DFT results

Task: estimate the rev-vdW-DF2 result for the band of the O-H stretch of hydrogen-bonded OH bonded to Si (one mode per cell) at the reacting site before the step O-MoCl4* + N2H4 → O-MoCl3(NHNH2)* + HCl (earlier: MoCl5 binds at O-H and loses Cl as HCl) on Q³ α-cristobalite SiO₂(101) surface (4.9 SiOH nm⁻²) (supercell cross-section 1.6 nm²).
Answer: mean length of the stretching bonds 0.981 Å